Simulation summary

## Cs2AgPbCl6 (space group I4/m), neutral Ag-on-Cl antisite, 40-atom cell
optB88-vdW results
N(E) within ~0.4 eV of E_F: 0.155 states/eV per atom

## monoclinic Ga2AlAs3(010) surface (space group Cc), film thickness 3.5 Å
r²SCAN results
IP: 5.66 eV